transition-state theory on r2SCAN+rVV10 run on clean Cu(111), bis(ethylcyclopentadienyl)ruthenium adsorbed on a full inhibitor layer of isopropanol (bound by iPrOH → C3H7O* + ½ H2; 3.4 per nm²), 1.48 nm² supercell (remark: not checked against measurements; with estimated vibrations) finished: lg(k_des/s⁻¹), molecular desorption, T = 150 °C = 12.2
HSE06-D3(BJ)//r2SCAN+rVV10 run on a-Al₂O₃ with a surface OH coverage of 7.2 per nm², reaction O-H* + MoCl5 → O-MoCl4* + HCl at a full inhibitor layer of FC6H4NH2 (bound by FC6H4NH2 + OH* → C6H5NF* + H2O; 3.6 per nm²), less one molecule per cell,, 1.11 nm² supercell (remark: not checked against measurements; one patch of a glass that a learned potential made; other bonds change too; the slab has a lower form) finished: reaction energy from the separated reactants to the adsorbed products = -0.86 eV, ΔE_rxn (separated reactants → separated products) = -1.00 eV
transition-state theory on rev-vdW-DF2//r2SCAN+rVV10 run on native W oxide modelled as amorphous WO₃ at an OH density of 4.1 nm⁻², after the reaction O-H* + MoO₂Br₂ → O-MoO₂Br* + HBr, H2 adsorbed, supercell area 1.46 nm², p_gas = 10 Pa (remark: not checked against measurements; one patch of a glass that a learned potential made) finished: base-10 logarithm of the equilibrium fractional coverage of the intact adsorbate at 250 °C, without reactions = -7.2
ωB97M-V//r2SCAN+rVV10 run on hydroxylated hexagonal La2O3(0001), with 10.0 OH per nm², reaction [C4H9S]* + Hf(NMe2)4 → NMe2* + [C4H9S]Hf(NMe2)3 (Hf(NMe2)4 = tetrakis(dimethylamido)hafnium) at a full inhibitor layer of butanethiol (bound by BuSH + OH* → C4H9S* + H2O; 5.8 per nm²), 1.20 nm² cell (remark: not checked against measurements; from a constrained structure, not a true saddle; the slab has a lower form; the surface has many forms, and lower ones may exist) finished: transition-state level, with the zero of energy at the separated reactants = 8.43 eV, activation barrier from the adsorbed state = 9.13 eV
transition-state theory on r2SCAN+rVV10 run on a-HfO₂ with a surface OH coverage of 6.7 per nm², reaction O-H* + HfCl4 → O-HfCl3* + HCl at a full inhibitor layer of methanethiol (bound by MeSH + OH* → CH3S* + H2O; 3.3 per nm²), supercell area 1.19 nm², p_gas = 10 Pa (remark: not checked against measurements; one patch of a glass that a learned potential made; with estimated vibrations) finished: log10 of net reaction events per site per second at 150 °C, disregarding competing reactions = 4.2, log10 of net reaction events per site per second at 250 °C, disregarding competing reactions = 4.1, log10 of net reaction events per site per second at 350 °C, disregarding competing reactions = 4.1
HSE06-D3(BJ)//r2SCAN+rVV10 run on a-Si₃N₄ with 4.3 F/nm² and 4.3 NH/nm², reaction F* + Hf(MeCp)2Me(OMe) → OMe* + Hf(MeCp)2MeF (Hf(MeCp)2Me(OMe) = methoxo(methyl)bis(methylcyclopentadienyl)hafnium), 1.16 nm² supercell (remark: not checked against measurements; its edge-sharing tetrahedra may be unusually reactive; one patch of a glass that a learned potential made; the slab has a lower form) finished: reaction energy from the separated reactants to the adsorbed products = -1.33 eV, ΔE_rxn (separated reactants → separated products) = -0.30 eV, reaction energy for desorption of the gaseous product = 1.03 eV
transition-state theory on r2SCAN+rVV10 run on bare TiN(100), Mo(CO)6 adsorbed on a full inhibitor layer of pivalic acid (bound by tBuCOOH → C5H9O2* + ½ H2; 3.9 per nm²), less one molecule per cell,, 1.78 nm² cell, gas at 10 Pa (remark: not checked against measurements; its electronic state is in doubt; with estimated vibrations) finished: base-10 logarithm of the equilibrium fractional coverage of the intact adsorbate at 250 °C, without reactions = -9.3
optB88-vdW//r2SCAN+rVV10 run on clean Pt(111), reaction [C4H9S]* + MoCl5 → Cl* + [C4H9S]MoCl4 at a full inhibitor layer of butanethiol (bound by BuSH → C4H9S* + ½ H2; 5.4 per nm²), 1.67 nm² supercell (remark: not checked against measurements; its electronic state is in doubt) finished: reaction energy from the separated reactants to the adsorbed products = -1.01 eV
r2SCAN+rVV10 run on W(110), with half a layer of O in threefold hollows (2×1), reaction RuCp2 → C10H9Ru* + H* (by C-H scission, with the H going to the surface's O; RuCp2 = bis(cyclopentadienyl)ruthenium), 1.13 nm² cell finished: r(H–O) for the bond formed, product structure = 1.02 Å
rev-vdW-DF2//r2SCAN+rVV10 run on clean Ru(10-10), bis(ethylcyclopentadienyl)ruthenium adsorbed on a full inhibitor layer of aniline (bound by aniline → C6H6N* + ½ H2; 3.3 per nm²), less one molecule per cell,, 0.92 nm² supercell (remark: not checked against measurements; crowded by its periodic images; its electronic state is in doubt; r2SCAN+rVV10's magnetism here may be an artefact) finished: energy of molecular adsorption, with negative values meaning bound = -1.11 eV
transition-state theory on optB88-vdW//r2SCAN+rVV10 run on bare WC(0001) with an outermost W layer, reaction HfCl4 → HfCl3* + Cl* at a full inhibitor layer of (dimethylamino)trimethylsilane (bound by SiMe3(NMe2) → SiC4H12N* + CH3*; 1.1 per nm²), supercell area 0.88 nm², p_gas = 10 Pa (remark: not checked against measurements; the product can fall back, so it assumes a further step that takes 1 s; with estimated vibrations) finished: log10 of net reaction events per site per second at 150 °C, disregarding competing reactions = -1.4, log10 of net reaction events per site per second at 250 °C, disregarding competing reactions = -1.2, log10 of net reaction events per site per second at 350 °C, disregarding competing reactions = -1.1
r2SCAN+rVV10 run on α-cristobalite SiO₂(101) surface with 4.9 Si-H groups per nm², reaction Si-H* + HfCp(NMe2)3 → Si-NMe2* + HfH(C5H5)(NMe2)2 (HfCp(NMe2)3 = (cyclopentadienyl)tris(dimethylamido)hafnium), 1.63 nm² supercell finished: r(Si–N) for the bond formed, product structure = 1.69 Å
transition-state theory on rev-vdW-DF2//r2SCAN+rVV10 run on CoSi₂(111) terminating in a Si-Co-Si sandwich layer, without adsorbates, reaction aniline → C6H6N* + H* (by C-H scission), supercell area 1.10 nm², p_gas = 10 Pa (remark: this method missed its lab check on sticking probabilities) finished: Arrhenius activation energy of the reaction from the adsorbed state at 250 °C = 0.76 eV, log10(k/s⁻¹) from the adsorbed state at 250 °C = 4.8, log10 of the backward rate constant (s⁻¹) at 250 °C = 8.1, lg of the reactive collision probability at the surface at 250 °C = -4.2
r2SCAN+rVV10 run on clean Mo(110), reaction [C5H14NSi]* + Ta(NtBu)(NMe2)3 → NMe2* + [C5H14NSi]Ta(NtBu)(NMe2)2* (Ta(NtBu)(NMe2)3 = (tert-butylimido)tris(dimethylamido)tantalum) at a full inhibitor layer of (dimethylamino)trimethylsilane (bound by SiMe3(NMe2) → SiC5H14N* + ½ H2; 2.0 per nm²), 1.54 nm² supercell (remark: not checked against measurements) finished: reaction energy from the separated reactants to the adsorbed products = 0.12 eV
optB88-vdW//r2SCAN+rVV10 run on disordered RuO₂/Ru(0001) with 3.8 OH nm⁻², a stand-in for ruthenium's native oxide, reaction CoCp2 → C10H9Co* + H* (by C-H scission, and then H2O leaves to the gas, taking the surface's OH with it; CoCp2 = bis(cyclopentadienyl)cobalt), 1.57 nm² supercell (remark: not checked against measurements; its electronic state is in doubt; one patch of a glass that a learned potential made) finished: reaction energy from the separated reactants to the adsorbed products = -1.38 eV, ΔE_rxn (separated reactants → separated products) = -1.13 eV, reaction energy for desorption of the gaseous product = 0.25 eV
transition-state theory on r2SCAN+rVV10 run on bare Rh(111), MoCl5 adsorbed on a full inhibitor layer of aniline (bound by aniline → C6H6N* + ½ H2; 3.0 per nm²), less one molecule per cell,, 0.99 nm² cell, gas at 10 Pa (remark: not checked against measurements; r2SCAN+rVV10's magnetism here may be an artefact; with estimated vibrations) finished: base-10 logarithm of the equilibrium fractional coverage of the intact adsorbate at 400 °C, without reactions = 0.0